When Mg3P2 [P-3m1] is calculated with revM06, the calculated smallest direct gap is 3.902 eV. In the lab, Mg3P2 (Ia-3) shows a band gap of 1.6 eV (approximate value).